We ran rev-vdW-DF2 on a single S adatom on clean tetragonal W2N(001) (β-Mo2N structure) (remark: the surface is metastable, as it has a lower form) and found that its distance to the nearest W atom (at the easiest hop's saddle) is 2.19 Å, its height above the clean surface's outermost atom (at the easiest hop's saddle) is 2.13 Å, its Bader charge (at the easiest hop's saddle) is -0.66 e and its magnitude of its Hirshfeld spin moment (at the easiest hop's saddle) is 0.00 μB. When the short-circuited Pt/BaTiO3/Pt heterostructure (tetragonal P4mm film, all layers (001)-oriented) (17 cation planes thick, ending in BaO, fcc Pt strained to fit the film, abrupt single-domain model, with La in place of all the outermost cations at its top interface, polarized away from the top interface, reached by spontaneous reversal from the opposite polarity) is calculated with r2SCAN+rVV10 (remark: the same calculation in HSE06 missed its lab check), the electron barrier (interface that the polarization points away from) is 1.03 eV, the electron barrier (interface that the polarization points toward) is 1.20 eV, the hole barrier (interface that the polarization points away from) is 1.20 eV and the hole barrier (interface that the polarization points toward) is 1.03 eV. When P in an interstitial position in GeAsSe (space group Pnna) (at the chemical-potential limit giving the lowest formation energy, Δμ(P) = 0 eV (elemental reference)) is calculated with r2SCAN+rVV10 with HSE06 band edges (remark: a lower state may be missing; the guest may have taken a host atom's site; not checked against measurements), the formation energy with Fermi level at valence band top (charge +1) is 1.03 eV. When a C atom (in C9H17N2Zr; bonded to 3 H and N; one of 4 alike) of the adsorbed product of the step Ge-H* + ZrCp(NMe2)3 → Ge-Zr(C5H5)(NMe2)2* + HNMe2 on Ge(100)-(2×1):H with H–Ge–Ge–H dimers (adsorbed at a surface density of 0.78 × 10¹⁴ per cm²) is calculated with r2SCAN ΔSCF on r2SCAN+rVV10 geometries (remark: not checked against measurements; the product may have lower forms), the core-level C 1s binding-energy shift (relative to C bonded to 3 H and N in gaseous ZrCp(NMe2)3) is -0.30 eV, the initial-state part of the C 1s shift (relative to C bonded to 3 H and N in gaseous ZrCp(NMe2)3) is 0.99 eV and the final-state (screening) part of the C 1s shift (relative to C bonded to 3 H and N in gaseous ZrCp(NMe2)3) is -1.29 eV. We ran r2SCAN ΔSCF on B on Si's site next to interstitial K in α-quartz SiO2 (space group P3221) (charge 0, atom: B with 4 O at 1.43 to 1.53 Å, part of the defect) (remark: such values missed their lab check, which had only other elements) and found that its core-level B 1s binding-energy shift (relative to B on Si's site at charge -1) is 1.12 eV, its initial-state part of the B 1s shift (relative to B on Si's site at charge -1) is 1.17 eV and its final-state (screening) part of the B 1s shift (relative to B on Si's site at charge -1) is -0.05 eV. When an O atom (bonded to 1 In, 2 Ga and 1 Zn; to 2 Ga and 1 Zn without the defect; 3.25 Å from the defect) at an O vacancy (charge +2; the missing O was bonded to 2 In, 1 Ga and 1 Zn; nearest metals In at 2.3 Å, In at 2.6 Å, Zn at 2.7 Å, Ga at 2.7 Å and In at 3.4 Å) in In-Ga-Zn oxide (amorphous, 2:3:1 metal atomic ratio) is calculated with LAK on r2SCAN geometries (remark: such values missed their lab check; a learned potential made the glass), the quadrupole coupling C_Q of ¹⁷O is -2.54 MHz. We ran r2SCAN+rVV10 on an unsaturated bond on a Ge atom bonded to three other Ge atoms, close to the interface of GeO2 on Ge(001) (1.5 Å into the Ge from interface 2, total charge 0, reaction: Ge• + H2O → Ge-OH + H) (remark: one path at one site in one model; more than one step, with one saddle converged; not checked against measurements) and found that its forward barrier is 1.63 eV. When an O atom (bonded to 2 In and 1 Zn at 2.01 to 2.10 Å) in amorphous oxide of In and Zn in the atomic ratio 2:1 (defect-free, melt-quenched sample 4) is calculated with r2SCAN meta-GGA (remark: such values missed their lab check; a learned potential made the glass), the quadrupole coupling C_Q of ¹⁷O is 5.16 MHz and the field-gradient asymmetry η is 0.20. We ran DD-PBE0 on HSE06 geometries on Ga on Al's site next to a vacancy of Al in wurtzite AlN (space group P63mc) (charge 0, spin 3/2, about Cs symmetry, nucleus: Al with 4 N at 1.86 to 1.89 Å, 3.76 Å from the atom with the most spin, mean of 2 alike) and found that its quadrupole coupling eQVzz/h of ²⁷Al is -2.56 MHz and its net spin on the atom (in its Voronoi cell) is 0.000 electrons. When CH3_ad on the Al3Sc(111) facet terminated by both Al and Sc and already bearing Br adatoms at an areal density of 8.6 nm⁻² (1.16 nm² surface supercell) is calculated with RPBE//rev-vdW-DF2 (remark: the same calculation in rev-vdW-DF2 missed its lab check on clean surfaces), the adsorption energy (negative if bound) is -0.34 eV and the change in adsorption energy from the clean surface (positive if weaker) is 1.32 eV. We ran harmonic transition-state theory on r2SCAN+rVV10//rev-vdW-DF2 on the elementary step CH3CH2I* → CH3CHI* + H* on CO-covered Rh(111) with 9.9 preadsorbed CO per nm² (1.01 nm² surface supercell) (remark: the same calculation in rev-vdW-DF2 missed its lab check on clean surfaces' barriers; the slab's lower magnetic state isn't used) and found that its log10 of the forward rate constant in s⁻¹ (200 °C) is 0.5, its log10 of the forward rate constant in s⁻¹ (300 °C) is 2.5, its log10 of the forward rate constant in s⁻¹ (400 °C) is 3.9 and its log10 of the reaction probability per collision from the gas (300 °C, if the layer doesn't block it) is -4.5. When a C atom (bonded to 1 H at 1.11 Å and 3 Si at 1.87 to 1.93 Å; bonded to the added H; 0.9 Å into the 4H-SiC from the interface at the Si face (0001) of 4H-SiC) at interstitial H (charge +1; 2.0 Å into the 4H-SiC from the interface at the Si face (0001) of 4H-SiC) in a stack of nitrided SiO2 on the polar faces of 4H-SiC is calculated with HSE06 ΔSCF (remark: atoms' shifts narrowly missed their lab check; one small model of the interface), the core-level C 1s binding-energy shift (relative to the same atom without the defect) is 0.85 eV.